Calculated properties

With PBEsol, harmonic, we obtain for Bi2O3 in Iba2, no. 45 (element: O) a lowest Γ-point optical phonon frequency (PBEsol, negative if imaginary) of 48 cm^-1, a PBEsol wavenumber of the highest mode at q = 0 with no LO-TO correction of 568 cm^-1, a lowest cell-doubling zone-boundary phonon frequency from PBEsol (imaginary frequencies given as negative) of 19 cm^-1, a most negative imaginary-mode wavenumber calculated with the PBEsol functional (0 if none) of 0 cm^-1, a PBEsol highest phonon frequency ω_max of 569 cm^-1 and a mean vibrational frequency calculated with the PBEsol functional of 260 cm^-1.

With PBEsol, harmonic, we obtain for PPaS in I4/mmm, no. 139 a lowest Γ-point optical phonon frequency (PBEsol, negative if imaginary) of 83 cm^-1, a PBEsol wavenumber of the highest mode at q = 0 with no LO-TO correction of 375 cm^-1, a lowest cell-doubling zone-boundary phonon frequency from PBEsol (imaginary frequencies given as negative) of -73 cm^-1, a most negative imaginary-mode wavenumber calculated with the PBEsol functional (0 if none) of -73 cm^-1 and a PBEsol highest phonon frequency ω_max of 375 cm^-1.